Q: What does DFT-PBE give for Ni2In-type MnNiGe (under uniaxial strain of +3% in the [11̄00] direction)?
A: The unit cell dimension a is 4.165 Å, the c is 5.238 Å, the mass density is 8.036 g cm⁻³, the avg. NN distance r_NN is 2.451 Å, the minimum distance from Ge to its nearest neighbors is 2.367 Å and the d_max from Ge to its first coordination shell is 2.778 Å.
Measurements on unstrained MnNiGe (NiAs type, P63/mmc) find a = 4.06 Å.

Q: What does PET-OMat-S (machine-learned potential) give for HfZr3N4 (space group R-3m) (-2.25% uniaxial strain along [0001], other dimensions held)?
A: The strain energy E_s is 7.200 meV atom⁻¹ and the axial stress under uniaxial loading (tensile positive) is -8.742 GPa.

Q: What does PBE0@PBE give for LiC (space group #71) ((100) plane strained biaxially by -2.25%)?
A: The computed E_g is 5.5 eV.

Q: What does DFT-PBEsol give for YTaO₄ (yttrium orthotantalate) (space group #115)?
A: The lowest zone-center optical phonon frequency (negative if imaginary) is -157.4 cm⁻¹, the orientationally averaged electronic relative permittivity ε_r,∞ is 5.922, the static refractive index n(0) averaged over directions is 2.433 and the linear birefringence (e-ray index minus o-ray index) is -0.262.